First-principles data

Within r2SCAN+SOC, IrSbSe (#29) is found to have a magnitude of the valence-band spin splitting of 52 meV, a SOC-induced conduction-band spin splitting of 11 meV and a spin-splitting strength α in the conduction band of 0.25 eV Å. Within r2SCAN, YScNi10 (#47) is found to have an average Bader volume of Y of 14.0 Å3, an average Bader volume of Sc of 10.8 Å3 and an average Bader volume of Ni of 13.0 Å3. Within r2SCAN, τ-boride Zr2Ni21B6 is found to have a Zr 4d PDOS per atom integrated over occupied states of 3.1, a Zr 4d-band center vs. EF (occupied states) of -3.17 eV, a Ni 3d PDOS per atom integrated over occupied states of 8.8, a Ni 3d-band center vs. EF (occupied states) of -2.20 eV, a B 2p PDOS per atom integrated over occupied states of 2.8 and a B 2p-band center vs. EF (occupied states) of -4.81 eV. Within r2SCAN+rVV10 shifted to the HSE06 gap, SrCu2F8 (#12) is found to have a direct absorption onset at α = 1 μm⁻¹ of 3.70 eV, a calculated absorption onset energy minus bandgap of 0.23 eV, a direct absorption onset at α = 10 μm⁻¹ of 4.82 eV, an α_dir(589 nm) of 0.00 per μm and a limiting efficiency of a 0.5-micrometre-thick solar cell based on the direct absorption spectrum of 0.5 %.